At the the study of a defect in HSE06 (on r2SCAN+rVV10's structures) level, interstitial Cl in beta-V2O5 (space group P21/m) shows an EC − ED (HSE06) of 0.93 eV and a deepest defect level from the nearest band edge (HSE06) of 1.40 eV.